## a-InGaZnO₄, In atom (with a share of the trapped electrons; neighbours O at 2.15, 2.15, 2.22, 2.23 and 2.50 Å; nearest metal In at 2.98 Å; 2.0 Å from the defect) at an O vacancy holding one H (charge -1; as H on metal; the missing O was bonded to 2 Ga and 1 Zn; nearest metals In at 2.0 Å, In at 2.1 Å, In at 2.4 Å, Ga at 2.8 Å and Ga at 3.5 Å)
LAK on r2SCAN geometries results
remark: such values missed their lab check, which had only other elements; a learned potential made the glass; it may ionize in a larger cell; metals trap two of the electrons, and in HSE06 such forms are almost never as stable as charge +1
indium-115 quadrupolar coupling C_Q: 160 MHz
EFG tensor asymmetry: 0.72